Simulation summary

Q: What does HSE06 give for a vacancy of Zn next to interstitial H in wurtzite ZnO in P63mc (charge +1, spin 1, about Cs symmetry, nucleus: Zn with 4 O at 1.94 to 2.01 Å, 2.01 Å from the atom with the most spin, mean of 2 alike, the higher in isotropic coupling's size of 2 such) (remark: the isotropic part lacks core polarization)?
A: The principal ⁶⁷Zn hyperfine value (smallest in size) is -8.21 MHz, the principal ⁶⁷Zn hyperfine value (middle in size) is -8.99 MHz and the principal ⁶⁷Zn hyperfine value (largest in size) is -11.4 MHz.